[HSE06] Pt3Hg2 (space group P-3m1, No. 164): calculated electronic band gap = 0.00 eV
[PBEsol] CdSnAsSb (space group Cc, No. 9): formation energy = -0.03 eV atom⁻¹
[r2SCAN+rVV10] Sn2TiSe6 (space group C2/m): lowest q = 0 optical phonon frequency ν_opt (minus sign if imaginary) = -109.6 cm⁻¹
[PBEsol] SnC (space group Imm2, No. 44): near-Fermi-level density of states (DOS, window half-width ≈ 0.2 eV) = 0.266 states/eV per atom
[PBEsol] η-Ti3N2: lowest q = 0 optical phonon frequency ν_opt (minus sign if imaginary) = 139.7 cm⁻¹
[PBEsol] KRbLaBiSe4 (space group P2/m) (remark: without LO-TO splitting): highest phonon wavenumber at q = 0 (without LO–TO splitting) = 166 cm⁻¹
[r2SCAN-L] AlScN2 (space group C2/m, No. 12), -3% biaxial strain in the (100) plane: atomic volume = 9.4 Å³/atom
[PBEsol] Ba2Sr2Ti2Te7Se (space group P1, No. 1), at 4 GPa (remark: without LO-TO splitting): highest phonon wavenumber at q = 0 (without LO–TO splitting) = 354 cm⁻¹
[SOGGA] ScAuS2 (space group P3m1, No. 156) (remark: doubtful): mean high-frequency relative permittivity = 11.51, direction-averaged n(0) = 3.392
[vdW-DF-cx] TaSi4C5 (space group P3m1, No. 156): formation energy = -0.11 eV atom⁻¹
[PBEsol] Li2Al2SSe3 (space group C2, No. 5): CBM effective mass = 0.41 mₑ
[HSEsol] SrPdF6 (space group Fm-3m, No. 225), +3% biaxial strain in the (001) plane, other dimensions held: calculated lowest direct band-gap energy E_dir = 4.542 eV, ΔE vs. the undeformed cell = 13.79 meV/atom, mean in-plane stress σ∥ (positive = tensile) = 3.399 GPa